Simulation summary

According to ωB97M-V//ωB97X-D3(BJ), CH2F⁺ formation from gas-phase CH2FO (e⁻ + CH2FO → CH2F⁺ + O + 2e⁻) (parent molecule: fluoromethoxy radical) (remark: not checked against measurements) has a thermodynamic energy threshold E_thr at 0 K of 13.38 eV.
According to r²SCAN+rVV10//rev-vdW-DF2, direct CN dissociation (CN* → C* + N*) on N-covered Ru(0001) with 5.9 N adatoms per nm² before reaction (1.02 nm² cell) (remark: the same calculation in rev-vdW-DF2 missed its lab check on clean surfaces' barriers) has a forward barrier Ea,fwd, referenced to the adsorbed reactant of 2.48 eV, an ETS − E(separately adsorbed products) of 1.91 eV and a ΔETS relative to the clean surface (gas-phase reference for both) of 1.71 eV.
At the HSE06 hybrid DFT level, Ag on Si's site in beta-Si3N4 (space group P63/m) (net spin 4 μB at charge +1 and 3 μB at charge 0) (remark: the spin is unsure; such barriers missed their lab check, and real ones can be far lower) shows an Eb,p (classical, CC diagram, q = 0 before capture) of 0.05 eV and a Marcus barrier for hole capture in charge state 0 of 0.05 eV.
According to transition-state theory on rev-vdW-DF2//r²SCAN+rVV10, the reaction N-H* + SiMe2(NMe2)2 → N-SiMe2(NMe2)* + HNMe2 (SiMe2(NMe2)2 = bis(dimethylamino)dimethylsilane) on AlN(0001) surface terminated by NH2 on three quarters of the top Al and by NH3 on the remaining quarter (1.00 nm² cell, gas at 10 Pa) (remark: this method missed its lab check on sticking probabilities; the polar slab has an unscreened field) has an Arrhenius activation energy referenced to the adsorbed state at 250 °C of 2.49 eV, a lg(k/s⁻¹) for the reaction starting from the adsorbed state, 250 °C of -15.1 and a log10 of the fraction of impinging molecules that react at 250 °C of -28.9.
At the r2SCAN meta-GGA level, wz-GaN:Ca,Zr with 8.33% Ca and 8.33% Zr as percentages of all cation sites ((0001) film at 0% biaxial strain, one quasi-random Ga40Ca4Zr4N48 cell, single domain) (remark: not checked against measurements) shows an elastic constant C11 of 294 GPa, an elastic constant C12 of 129 GPa, an elastic constant C13 of 106 GPa, an elastic constant C33 of 294 GPa and an elastic constant C44 of 79 GPa.
At the rev-vdW-DF2 level, the reaction cyclo[C(CF3)CHC(CF3)OSiHO]* → cyclo[C(CF3)CHC(CF3)OSiO]* + H* on Rh(111) (remark: not checked against measurements) shows a reaction energy with each species adsorbed separately of 0.17 eV.
At the rev-vdW-DF2 level, an adatom of H on the S face on free-standing monolayer WSSe (Janus 2H) (remark: the same atoms are lower as another defect; not checked against measurements) shows a binding energy of the free neutral atom to the sheet (positive if bound) of 0.60 eV.
According to HSE06 (partly with r²SCAN force constants) + T-matrix and Boltzmann transport, the point defect Ag_Ga in cubic GaAs (charge -2, no free-carrier scattering, 1e20 defects/cm³) (remark: the same calculation in r2SCAN missed its lab check on dopants that give free carriers; the defect's scattering is probably a little low) has a κ_lat at 300 K with the defect modeled as a pure force-constant perturbation of 28.4 W/(m·K).